{"compound": "(101) surface of α-cristobalite SiO2 with 4.9 Q³ silanols/nm²", "system": "band of the Si-O stretch of O bonded to Si and Ta (mixed with the motion of the slab's own bonds; one mode per cell) at the reacting site before the step Ta-O-H* + HfCl4 → Ta-O-HfCl3* + HCl (earlier: TaCl5 binds at O-H and loses Cl as HCl, then H2O replaces the grafted group's Cl with OH, releasing HCl (four times)), 1.6 nm² supercell", "method": "rev-vdW-DF2", "average length of the stretching bonds [Å]": 1.619}
{"compound": "α-Al2O3", "space_group": "R-3c", "system": "Ge on Al's site next to Zr on Al's site, charge -1, spin 1/2, about C3 symmetry, nucleus: Ge with 3 O at 2.00 to 2.01 Å, part of the defect and with the most spin", "method": "r2SCAN on HSE06 geometries", "remark": "the isotropic part lacks core polarization", "a_iso(⁷³Ge) [MHz]": -197, "⁷³Ge anisotropic hf coupling A_aniso (A∥ = A_iso + 2A_aniso) [MHz]": -27.2}
{"compound": "clean AlN(10-10)", "system": "band of the torsion of CH3 bonded to N (mixed with the motion of the slab's own bonds; 5 modes per cell) at the reacting site after the step Hf(NMe2)4 → Hf(NMe2)3* + NMe2*, 0.9 nm² supercell", "method": "r2SCAN+rVV10", "remark": "the product may have lower forms; less sure, as it couples to atoms that were held", "fraction of the band's vibrational character from the assigned motion [%]": 46}
{"compound": "amorphous In-Ga-O with In:Ga = 1:2", "system": "O atom (bonded to 3 Ga; 2.48 Å from the defect) at an O vacancy holding one H (charge -1; as H on metal; the missing O was bonded to 3 Ga; nearest metals Ga at 1.9 Å, Ga at 2.2 Å, Ga at 2.5 Å, Ga at 2.5 Å and Ga at 2.9 Å)", "method": "r2SCAN meta-GGA", "remark": "such values missed their lab check; a learned potential made the glass; metals trap two of the electrons, and in HSE06 such forms are almost never as stable as charge +1; includes a lasting rearrangement of the glass", "C_Q (e²qQ/h) of ¹⁷O [MHz]": 6.09, "η_Q": 0.34}
{"compound": "amorphous 1:1:4 indium-gallium-zinc oxide", "system": "O atom (bonded to 2 In and 2 Zn; 2.75 Å from the defect) at an O vacancy (charge 0; the missing O was bonded to 1 In and 2 Zn; nearest metals Zn at 1.6 Å, Zn at 1.7 Å, In at 1.8 Å, Zn at 2.8 Å and In at 3.0 Å)", "method": "r2SCAN meta-GGA", "remark": "such values missed their lab check; a learned potential made the glass", "C_Q (e²qQ/h) of ¹⁷O [MHz]": 2.90, "η_Q": 0.20}
{"compound": "the reaction Rh(EtCp)(cod)* + O* → Rh(EtCp)* + cyclo[CH(O)CH2CH2CHCHCH2CH2CH]* on Rh(111) precovered with 7.6 O per nm²", "system": "1.57 nm² cell, cod: 1,5-cyclooctadiene", "method": "harmonic transition-state theory on rev-vdW-DF2", "remark": "this method missed its lab check on clean surfaces' barriers; includes a transfer of charge that depends on the cell, and is probably overstated; the layer has a lower arrangement that the search missed; the barrier may be too high, as the path starts above the reactants' lowest state; the layer rearranges into a higher form than its reference, and a lower one may exist; the search may have missed a lower arrangement of the layer; only an estimate, as no saddle converged; may be too fast, as any rise to the separated fragments isn't counted", "lg(k_f/s⁻¹) at 200 °C, site-normalised, unit coverages": -12.8, "lg(k_f/s⁻¹) at 300 °C, site-normalised, unit coverages": -8.3, "lg(k_f/s⁻¹) at 400 °C, site-normalised, unit coverages": -5.2}
{"compound": "substitutional F replacing O at the monoclinic HfO2 (101) twin boundary", "system": "O-site substitutional, d = 0.3 Å from the boundary plane, q = +1, 1 solute per 0.82 nm² of boundary area", "method": "r2SCAN meta-GGA", "remark": "not checked against measurements; no finite-size charge correction", "E_seg relative to a substitutional site in bulk HfO2 (negative if bound) [eV]": -0.05}
{"compound": "TiN(111) with a full NH adlayer extending the nitrogen sublattice", "system": "surface N atom (bonded to 3 Ti, and to Ti of the adsorbate; 0.1 Å above the adsorbate-free surface's top heavy atom) beside the adsorbed product of the step N-H* + TiF4 → N-TiF3* + HF, adsorption density 1.08 nm⁻²", "method": "r2SCAN+rVV10", "remark": "an idealized termination; the product may have lower forms", "N-Ti bond distance [Å]": 2.07, "N–Ti bond length to the adsorbate [Å]": 1.81}
{"compound": "Ge(100)-(2×1), with one OH and one H on each dimer, and every OH on the same side of the row", "system": "etch step (*Ge)2(*GeH)Ge(OH) + H2O(g) → (*Ge)2Ge(OH)2 + *GeH2 (H2O breaking the Ge-Ge dimer bond), at the Ge that starts bonded to O at 1.80, Ge at 2.44, Ge at 2.45 and Ge at 2.51 Å, whose 2.51 Å bond breaks, 1.28 nm² cell", "method": "transition-state theory on r2SCAN+rVV10", "remark": "this method missed its lab check on barriers", "log10 of the rate of passage through the TS in s⁻¹ per free site from the gas-phase reactant at 1 Torr and 250 °C": -3.6, "log10 of the rate of passage through the TS in s⁻¹ per free site from the gas-phase reactant at 1 Torr and 600 °C": -1.4, "log10 of the rate constant in s⁻¹ for reaction from the adsorbed state at 25 °C": -8.6, "log10 of the rate constant in s⁻¹ for reaction from the adsorbed state at 250 °C": 0.0, "log10 of the rate constant in s⁻¹ for reaction from the adsorbed state at 600 °C": 4.5}
{"compound": "β-Si3N4 (0001) surface without adsorbates", "system": "C atom (bonded to 2 H, N and C; C-N 1.50 Å, C-C 1.52 Å) of intact adsorbed Zr(NEtMe)4, adsorption density 0.67 nm⁻²", "method": "PBEsol ΔSCF on r2SCAN+rVV10 geometries", "remark": "not checked against measurements; the surface is metastable, as it has a lower form; partly dissociated, with a bond stretched by over 18%", "C 1s core-electron binding-energy shift referenced to the C with 2 H, N and C neighbours in gas-phase TEMAZr [eV]": -0.15}
{"compound": "C diffusion along the coincidence interface of Cu(111) with Ru(0001)", "system": "13:12 lattice match, 16.1° rotation, strains of -2.7% and -2.7% in Ru", "method": "r2SCAN meta-GGA", "remark": "this method missed its lab check; an idealized interface; metastable, as the host can rebuild around the defect", "ΔE_sub of C relative to the most stable C state there [eV]": 0.94}
{"compound": "Rh_i in amorphous Zr2Al2O7", "system": "charge: 0, configurational average over supercells", "method": "HSE06 on r2SCAN geometries", "remark": "not checked against measurements; a learned potential made the glass", "migration barrier over 10 Å from the lowest-energy site [eV]": 1.63}
{"compound": "GaN", "space_group": "P63mc", "system": "PKA on the N sublattice, WZ, PKA coordinated by 4 Ga, 192 atoms, 0 K, [0.11 0.08 -0.19 -1] recoil, 10° to a PKA→bonded neighbor vector, impact parameter b = 0.3 Å for Ga 1.9 Å downrange", "method": "r2SCAN molecular dynamics", "remark": "not checked against measurements; from the kinematics of one head-on collision with a free atom", "kinematic threshold energy E_th of incident Xe ions for any lasting lattice damage [eV]": 89.3, "minimum incident electron energy to transfer the threshold displacement energy (any surviving defect) [keV]": 170}
{"compound": "monoclinic ZrO2", "space_group": "P21/c", "system": "Sc on the Zr site (ScZr), lowest formation energy configuration for each q", "method": "DD-r2SCAN", "remark": "not checked against measurements", "lowest principal value of the elastic dipole tensor for q = -1, E_F = E_VBM (positive = expansive) [eV]": -1.8, "intermediate principal value of the elastic dipole tensor (positive = expansive) for charge state -1, Fermi level at the VBM [eV]": -1.3, "largest eigenvalue of the defect force-dipole tensor at charge -1, with the Fermi level at the valence band edge (positive when the defect expands the lattice) [eV]": 3.1}
{"compound": "protonolysis reaction SnHCl3(g) + H2(g) → SnH2Cl2(g) + HCl(g)", "method": "ωB97M-V//ωB97X-D3(BJ)", "Eckart tunneling correction factor for the highest transition state at 100 °C": 2.6, "Eckart tunneling correction factor for the highest transition state at 200 °C": 1.8, "Eckart tunneling correction factor for the highest transition state at 300 °C": 1.4, "Eckart tunneling correction factor for the highest transition state at 400 °C": 1.3}
{"compound": "monolayer boron phosphide on a polar monolayer of α-In2Se3-type Ga2Se3", "system": "2×2 on √3×√3 cells, rotated by 30°, the polar layer strained to fit, the polar layer's dipole towards boron phosphide, which lies on its fourfold side", "method": "rev-vdW-DF2", "remark": "not checked against measurements", "out-of-plane electrostatic potential difference Δφ, vacuum above minus below [V]": 1.239}
{"compound": "Ru", "space_group": "P63/mmc", "system": "random substitution of ruthenium by arsenic, defect-to-lattice-site ratio 12.0:100", "method": "r2SCAN on PBEsol geometries", "Fermi-level DOS per atom [states/(eV atom)]": 0.81}
{"compound": "reaction Ni(tmeda)Cl2* + AlCl2* → Ni(tmeda)Cl* + AlCl3* on Al-terminated Ni2Al3(10-11)", "system": "tmeda: tetramethylethylenediamine", "method": "RPBE//rev-vdW-DF2", "remark": "this method puts whole depositions too far uphill", "reaction energy relative to isolated adsorbed species, without coadsorbate interactions [eV]": -0.81}
{"compound": "β-Ga2O3", "space_group": "C2/m", "system": "Fe-N pair (FeGa–NO), charge +1, spin 5/2, on the Ga site with 6 O at a mean 2.00 Å and the O site with 3 Ga at a mean 1.87 Å, about Cs symmetry, nucleus: O with 2 Ga at 1.83 to 1.95 Å and 1 Fe at 1.94 Å, 1.94 Å from the atom with the most spin, mean of 2 alike", "method": "HSE06 hybrid DFT", "principal component of A(¹⁷O) with the smallest absolute value [MHz]": -9.58, "¹⁷O HFC principal value A_ii (second largest in magnitude) [MHz]": -13.6, "¹⁷O HFC principal value A_ii (greatest in magnitude) [MHz]": -17.8, "A_iso^core(¹⁷O) [MHz]": 3.81}
{"compound": "glassy Na2Si2O5", "system": "reaction Si-O + HF → Si-F + H-O of one molecule with one Si-O bond, at one typical 1.67 Å bond of the attacked SiO4 unit, leaving O shared by 2 Si with a bond angle of 128°, product-state values", "method": "r2SCAN+rVV10", "remark": "a learned potential made the glass; other bonds change too", "Si···O separation of the attacked centre and the leaving atom [Å]": 3.94, "distance from the molecule-derived F to the attacked Si site [Å]": 1.65, "d(F_molecule–H_transferred) [Å]": 1.71, "interatomic distance between the departing O and the migrating H [Å]": 0.97}
{"compound": "TS2 for Si–N bond cleavage in Si(NH2)2(OH)–N(SiH3)2 (silicon nitride cluster model) by H2PO4⁻ in water", "system": "3 further explicit waters, etchant at 1 mol/L, associative path; at this point: H transfer", "method": "ωB97M-V/SMD//B3LYP-D4", "Wiberg bond order (WBO) of the silicon–nitrogen bond to the leaving group": 0.66, "partial charge on the central Si from IAO population analysis [e]": 1.75, "leaving-nitrogen IAO charge [e]": -1.34}
{"compound": "clean Si(001)-2×1", "system": "band of the symmetric C-H stretch of CH3 bonded to Ge (one mode per cell) at the reacting site after the step GeH3CH3(g) → GeH2CH3* + H* (at the two atoms of one dimer (bare Si and bare Si)), 2.4 nm² cell", "method": "DFT (PBEsol)", "remark": "not checked against measurements; the product may have lower forms; rough, from few k-points", "in-plane IR intensity per cell (x + y) [km/mol]": 5.3}
{"compound": "amorphous 3:1:1 indium-gallium-zinc oxide", "system": "In atom (with a share of the trapped electrons; neighbours O at 2.09, 2.15 and 2.17 Å; nearest metal Zn at 2.60 Å; 4.52 Å from the defect) at interstitial H (charge -1; as a hydroxyl; nearest metals Zn at 2.4 Å, In at 2.6 Å, Ga at 2.6 Å, In at 2.7 Å and In at 2.9 Å)", "method": "HSE06 on r2SCAN geometries", "remark": "such values missed their lab check, which had only other elements; a learned potential made the glass; metals trap two of the electrons, and in HSE06 such forms are almost never as stable as charge +1; includes a lasting rearrangement of the glass", "quadrupole coupling constant C_Q of ¹¹⁵In [MHz]": -296, "η_Q": 0.72}
{"compound": "Cu solute at the Σ9 (221)[1-10] STGB in bcc Mo", "system": "with 1.12 solute atoms per square nanometre", "method": "DFT (PBEsol)", "remark": "the same calculation in r2SCAN missed its lab check", "impurity segregation energy at its preferred segregation site, relative to its preferred site in bulk molybdenum (negative if bound) [eV]": -1.37}
{"compound": "clean Ir(111) surface", "system": "surface Ir atom (bonded to 9 Ir, and to C and Ir of the adsorbate; 0.3 Å above the adsorbate-free surface's top heavy atom) beside intact adsorbed (1,3-cyclohexadiene)(methylcyclopentadienyl)iridium, adsorption density 0.98 nm⁻²", "method": "PBEsol ΔSCF on r2SCAN+rVV10 geometries", "remark": "its lab check passed, but had no case like this; partly dissociated, with a bond stretched by over 18%", "E_B(Ir 4f7/2) (E_F = 0, calibrated to one experimental line) [eV]": 60.48, "Ir 4f7/2 chemical shift referenced to the substrate's own Ir 4f7/2 line [eV]": -0.33}
{"compound": "bare hexagonal-structure La2O3(0001) slab", "system": "band of the antisymmetric C-H stretch of CH3 bonded to Si (the higher in wavenumber of 2 such; one mode per cell) at the reacting site after the step SiMe3(NMe2) → SiMe3* + NMe2*, 1.2 nm² supercell", "method": "r2SCAN+rVV10", "remark": "not checked against measurements; the product may have lower forms", "infrared intensity per cell for polarization perpendicular to the surface [km/mol]": 0.0}
{"compound": "wet-etch reaction in which aqueous HF2⁻ breaks the Si-Si bond of silicon modeled as a SiH(SiH3)2-SiH3 cluster", "system": "no further explicit solvent waters, etchant at 1 M, direct pathway, no adduct", "method": "PBE0-D3(BJ)/SMD//B3LYP-D4", "remark": "this method missed its lab check; B3LYP-D4 and ωB97M-V disagree, so the saddle may be misplaced; a lower path may exist; with so few waters the barrier may be far off", "Gibbs energy of activation at 25 °C taken as the largest increase from the reactants or any preceding minimum [kJ/mol]": 91.9, "log10(k_Eyring/s⁻¹) per bond at 25 °C with 1 mol/L etchant": -3.3}
{"compound": "intermediate 1 in the scission of the Ge-O bond of GeO2 (cluster model Ge(OH)3-OGe(OH)3) by the HF2⁻ anion in an aqueous medium", "system": "1 further explicit water, etchant at 1 mol/L, associative path; at this point: adduct", "method": "B3LYP-D4/C-PCM", "interatomic distance r(Ge-O) for the bond to the departing group [Å]": 1.911, "internuclear separation R(Ge–F) of the new bond [Å]": 1.865, "angle subtended at the central atom by the added group and the leaving group [degrees]": 179}
{"compound": "free-standing monolayer 1H-MoS2 with three empty S columns encircling one ring and one adsorbed Pb atom", "method": "HSE06+rVV10 on r2SCAN+rVV10 geometries", "remark": "the same calculation in r2SCAN+rVV10 missed its lab check", "binding strength at the deepest site, measured from the isolated atom (positive if bound) [eV]": 4.55, "E_TS − E_free atom for penetration through the sheet [eV]": -2.68, "most favorable site energy, adatom on the perfect sheet as reference [eV]": -3.45, "saddle-point energy for permeation through the sheet, relative to an adatom on the pristine sheet [eV]": -1.58}
{"compound": "low-density amorphous structure of InGaZnO4 at 5.24 grams per cubic centimetre", "system": "H atom (neighbours Zn at 1.75 Å (which has 2 O), In at 1.90 Å (3 O); nearest O at 2.53 and 2.93 Å) at an O vacancy holding one H (charge 0; as H on metal; the missing O was bonded to 2 In, 1 Ga and 1 Zn; nearest metals Zn at 1.7 Å, Ga at 1.9 Å, In at 2.3 Å, In at 2.6 Å and In at 3.9 Å)", "method": "LAK on r2SCAN geometries", "remark": "a learned potential made the glass; this form is never the stable one in HSE06", "s-projected atomic spin population (PAW sphere) [electrons]": 0.029}
{"compound": "Si2H6* dissociation into SiH3SiH2* and H* on Si-terminated Mo3Si(110) with 7.4 preadsorbed Br atoms per nm²", "system": "1.35 nm² surface supercell", "method": "RPBE//rev-vdW-DF2", "remark": "the layer rearranges into a higher form than its reference, and a lower one may exist; an adsorbed state may be short-lived", "reverse activation energy relative to the separately adsorbed products [eV]": 0.73}
{"compound": "w-Al0.67Sc0.33N(0001) capacitor (Au(001) electrodes, shorted, V = 0)", "system": "film: 8 cation layers, single domain, alloy ordering: zigzag minority-cation chains, electrodes: FCC Au strained to film, interfaces: abrupt", "method": "PBEsol on r2SCAN+rVV10 geometries", "remark": "not checked against measurements", "E_z in the film (+z along the out-of-plane polarization) [MV/cm]": -3.2}